Formula; Space group; System; Method; Binding energy from the valence band top [eV]; Binding energy shift [eV]; Initial state part of the shift [eV]; Screening part of the shift [eV]
CsNaSnO₃; #63; XPS Na 1s signal, reference: sodium, in space group 229; r2SCAN meta-GGA; 1070.44; -1.36; -3.69; 2.33